Q: What does r2SCAN molecular dynamics give for the recoil ejection of Cl from the surface of Si(111), with one H on each top Si atom, then modified (added HCl: 3.5 per nm²) (kick along the outward normal to the Cl atom, which has 1 Cl-Si bond to the surface and is outermost, 1.15 nm² cell at 0 K, one trajectory after a recoil of 4.271 eV, the departing fragment being the kicked atoms with any ligands that hung on them, less any that have broken away)?
A: The Δz of the departing fragment at 10.65 fs is 0.50 angstrom, the Δz of the departing fragment at 23.34 fs is 1.02 angstrom, the Δz of the departing fragment at 38.74 fs is 1.51 angstrom, the Δz of the departing fragment at 71.74 fs is 2.01 angstrom, the Δz of the departing fragment at 124.54 fs is 2.51 angstrom and the Δz of the departing fragment at 210.34 fs is 3.00 angstrom.

Q: What does DFT-HSE06 give for Hf0.5Zr0.5O2:Ag (6.25 cat%) in the monoclinic P21/c phase with compensating V_O on 4.69% of sites (fully relaxed, single Hf15Zr15Ag2O61 SQS) (remark: not checked against measurements)?
A: The calculated energy band gap (counting any defect levels) is 3.89 eV.